Calculated properties

Task: estimate the DFT (PBE) result for TaNbO5 [C2/m] (C2/m order with 100% unlike pairs).
Answer: formation energy -2.71 eV per atom

Q: What does PET-MAD-S 1.6 (machine-learned potential) give for In2BAlN4 [I-4] ((001) in-plane biaxial strain of -2%)?
A: The volume is 10.9 Å³ per atom.

Task: estimate the DFT (PBEsol) result for SnGeSi2O8 [P1] ((001) in-plane biaxial strain of +3%).
Answer: computed smallest direct gap 3.062 eV

Q: What does rSCAN give for Al2GaInO6 [R3]?
A: The mean electron effective mass is 0.32 electron masses.

Q: What does MACE-MPA-0 (machine-learned potential) give for HfTiV2Si4 [Pm]?
A: The volume is 14.4 Å³ per atom.

Q: What does PET-MAD-S 1.6+D3(BJ) (machine-learned potential) give for PbSiP2 [R3m] ((0001) in-plane biaxial strain of -0.8%)?
A: The volume is 26.2 Å³ per atom.

Q: What does DFT (PBE) give for ordered In0.5Ga0.5As [R3m] ((0001) in-plane biaxial strain of -4.5%)?
A: The energy relative to the unstrained cell is 43.02 meV/atom and the mean in-plane stress, positive in tension is -6.086 GPa.

Task: estimate the DFT (PBE) result for MgZnSi2N4 [P21] (-1.5% uniaxial strain along [001]).
Answer: longest distance from Si to its first shell of neighbours 1.772 Å and mean transverse strain 0.415 %

Task: estimate the DFT (PBEsol) result for CuAu-ordered In0.5Ga0.5Sb [P-4m2] (-1.6% axial strain in the [100] direction) (remark: without LO-TO splitting).
Answer: highest zone-center phonon frequency 207 cm⁻¹

Q: What does DFT (PBEsol) give for NbTaTi2N4 [R3m] ((0001) in-plane biaxial strain of +1.6%)?
A: The density of states within about 0.2 eV of the Fermi level is 0.442 states/eV per atom, the energy relative to the unstrained cell is 6.682 meV/atom and the mean in-plane stress, positive in tension is 6.818 GPa.

Task: estimate the revPBE result for ordered Sn0.5Ge0.5Te [R-3m].
Answer: volume 30.4 Å³ per atom

Q: What does MEAM (force field) give for Co3Fe [C2/m]?
A: The bulk modulus is 208 GPa.